Computed values

crystal; symmetry; method; result
CoC2O4·2H2O; C2/c; r²SCAN+U+rVV10; "T_MF 23 K; Curie-Weiss temperature θ_CW -24 K; energy width of the spin-wave spectrum 4.1 meV; maximum magnon velocity 3.3 km s⁻¹"
alpha-Zn2P2O7; C2/c; r²SCAN shifted to the HSE06 gap; "refractive index at 31° from [001] at a wavelength of 589 nm 1.67; index of refraction at 589 nm along a principal axis tilted 21° from a 1.70; refractive index n along [010] at λ = 589 nm 1.70"
CaMnFeC2; I-4m2; r2SCAN; "real permittivity ε′ at 633 nm 0.82; ε_2 at 633 nm 10"
Ba2Au6GaSi; Fm-3m; r2SCAN; "real permittivity ε′ at 633 nm -3.2; ε_2 at 633 nm 5.8"